First-principles data

gaseous LaCl3(SMe2), name: trichloro(dimethyl sulfide)lanthanum | r2SCAN-D4//ωB97X-D3(BJ) (remark: not checked against measurements) | vertical ionization energy 9.55 eV | adiabatic ionization energy 8.59 eV | vertical electron affinity 0.37 eV | adiabatic electron affinity 0.87 eV | anion vertical detachment energy 1.28 eV
gaseous SeI2, name: selenium diiodide | PBE0-D3(BJ)//ωB97X-D3(BJ) (remark: not checked against measurements) | vertical ionization energy 8.37 eV | adiabatic ionization energy 8.37 eV | adiabatic electron affinity 2.55 eV
gaseous SiF3(hfac), name: trifluoro(hexafluoroacetylacetonato)silane | PBE0-D3(BJ)//ωB97X-D3(BJ) (remark: not checked against measurements) | vertical ionization energy 11.04 eV | adiabatic ionization energy (the cation is rearranged) 10.39 eV | vertical electron affinity 1.71 eV | adiabatic electron affinity 2.91 eV | anion vertical detachment energy 3.48 eV
gaseous GaMe3(NH3), name: amminetrimethylgallium | PBE0-D3(BJ)//ωB97X-D3(BJ) (remark: not checked against measurements) | vertical ionization energy 8.58 eV | adiabatic ionization energy 7.67 eV
gaseous Y(OMe), name: methoxoyttrium | r2SCAN-D4//ωB97X-D3(BJ) (remark: not checked against measurements) | vertical ionization energy 5.67 eV | adiabatic ionization energy 5.66 eV
gaseous Ir(hfac)(CO)2, name: dicarbonyl(hexafluoroacetylacetonato)iridium | r2SCAN-D4//ωB97X-D3(BJ) (remark: not checked against measurements) | vertical ionization energy 9.02 eV | adiabatic ionization energy 8.90 eV | vertical electron affinity 1.74 eV | adiabatic electron affinity 2.26 eV | anion vertical detachment energy 2.44 eV
gaseous NbH3, name: niobium trihydride | PBE0-D3(BJ)//ωB97X-D3(BJ) (remark: not checked against measurements; a structure keeps a stray imaginary mode) | vertical ionization energy 8.33 eV | adiabatic ionization energy 8.06 eV | vertical electron affinity 1.24 eV | adiabatic electron affinity 1.39 eV
gaseous AgCp, name: (cyclopentadienyl)silver | CCSD(T)//ωB97X-D3(BJ) (remark: not checked against measurements) | vertical ionization energy 7.55 eV | adiabatic ionization energy 7.25 eV | vertical electron affinity 1.20 eV | adiabatic electron affinity 1.31 eV | anion vertical detachment energy 1.56 eV
gaseous GaMe2(dmp), name: (3-dimethylaminopropyl)dimethylgallium | ωB97M-V//ωB97X-D3(BJ) (remark: not checked against measurements) | vertical ionization energy 8.39 eV | adiabatic ionization energy 7.32 eV
gaseous HfCl(OH)3, name: chlorotrihydroxohafnium | ωB97M-V//ωB97X-D3(BJ) (remark: not checked against measurements) | vertical ionization energy 11.15 eV | adiabatic ionization energy 10.62 eV
gaseous SiH(NHtBu), name: (tert-butylamido)hydridosilicon | PBE0-D3(BJ)//ωB97X-D3(BJ) (remark: not checked against measurements) | vertical ionization energy 8.19 eV | adiabatic ionization energy 7.77 eV
gaseous AgF2, name: silver difluoride | PBE0-D3(BJ)//ωB97X-D3(BJ) | vertical ionization energy 12.26 eV